Simulation summary

According to hybrid DFT (HSE06), a Si dangling bond (backed by two N and one O) near the interface of SiO2 on Si3N4 (0.7 angstroms inside the Si3N4 (amorphous) from interface 2) (remark: one site in one model; shallow levels aren't counted; its depth differs with its charge) has an equilibrium charge state for EF = E_VBM of a-Si3N4 of 1 e and a thermodynamically stable charge state for EF at the a-Si3N4 CBM of -1 e.